{"compound": "gaseous TeCl(NHtBu)", "system": "name: (tert-butylamido)chlorotellurium", "method": "ωB97M-V//ωB97X-D3(BJ)", "proportion of Te 5p character in the extra electron's orbital in the optimised anion structure [%]": 66, "proportion of N 2p character in the extra electron's orbital in the optimised anion structure [%]": 17, "proportion of Cl 3p character in the extra electron's orbital in the optimised anion structure [%]": 12, "√⟨r²⟩ of the excess-electron orbital at the anion's equilibrium structure [Å]": 2.0}